Calculations on Si: silicon with 1 B, 1 O and 1 H added, and 2 Si removed, structure 5234a8 with PBEsol yield an energy change from the start of 0.00 eV.